DFT results

| Compound | Space group | Method | Remark | Mixing energy relative to CaHfGeO<sub>5</sub> and CaZrGeO<sub>5</sub> in the C2/c structure [meV atom⁻¹] |
|---|---|---|---|---|
| Ca2HfZrGe2O10 | P-1 | r²SCAN0 | doubtful: it includes the strain energy of another functional's geometry | -1.285 |